First-principles data

hexagonal BN (0001) on a trigonal CaMg2N2 (0001) substrate / r2SCAN+rVV10 with HSE06 band edges / valence offset (film less substrate) -2.82 eV / conduction offset (film less substrate) -0.612 eV
cubic Ar (100) on a cubic La2Hf2O7 (110) substrate / r2SCAN+rVV10 with HSE06 band edges / valence offset (film less substrate) -4.57 eV / conduction offset (film less substrate) -0.0582 eV
cubic TaN (100) on top of rock-salt MgO (100), fit 2 / r2SCAN+rVV10 (remark: this method failed a lab check: work of separation) / work of separation 2.46 J/m²
hexagonal Pa2HfSiN2 (P63/mmc) / r²SCAN / shear modulus 98 GPa / Young's modulus 245 GPa
Fm-3m Mg2Si(111) on I-42d CaGeN2(001) / r2SCAN+rVV10 with HSE06 band edges / valence offset (film less substrate) 1.88 eV / conduction offset (film less substrate) -1.59 eV
cubic C (111) on a tetragonal Rb2CaH4 (001) substrate / r2SCAN+rVV10 with HSE06 band edges / valence offset (film less substrate) 1.10 eV / conduction offset (film less substrate) 1.98 eV
low quartz (SiO2) / r²SCAN / density 2.63 g/cm³ / energy above competing phases -390 meV/atom / cohesive energy 6.47 eV/atom [experiment: density = 2.65 g/cm³ (β-quartz (low-temperature, trigonal), 298 K), cohesive energy = 446 kcal/mol, or 6.45 eV per atom (quartz, 298 K)]
KBr (110)/Ba (110) interface / r2SCAN+rVV10 (remark: this method failed a lab check: a work of adhesion's change between two substrates) / work of separation 0.360 J/m² / work of adhesion (at most twice the metal's surface energy) 0.356 J/m² / contact angle 96.2 degrees
monoclinic Tc4N (P2/m) / r²SCAN / formation energy -0.07 eV/atom
rock-salt LiF (100) on top of cubic CoAl2O4 (110), fit 2 / r2SCAN+rVV10 / work of separation 0.653 J/m² / shortest distance across 1.88 Å / interface dipole -2.23 eV
cubic NaF (100) on top of tetragonal AlInP2 (100) [zincblende (110)], fit 2 / r2SCAN+rVV10 / work of separation 0.546 J/m² / shortest distance across 1.79 Å / interface dipole -2.65 eV
P-3m1 MgCl2(0001) on R-3 MgPSe3(0001) / r2SCAN+rVV10 / work of separation 0.213 J/m² / shortest distance across 3.84 Å / interface dipole -0.0248 eV